DFT results

crystal	system	theory	remark	vertical emission energy if radiative (electron capture at charge +3) [eV]	vertical photoionization energy (hole release from charge +3) [eV]
low quartz (silica)	S–Zr complex (S_O–Zr_Si), spin-polarized, total moment 1 μB at charge state +3 and 0 μB at charge state +2, not the lowest-energy structure but a metastable one at charge state +3	HSE	it has rearranged away from the named sites; an unsure charge correction; such energies were too low in their lab check	6.31	1.51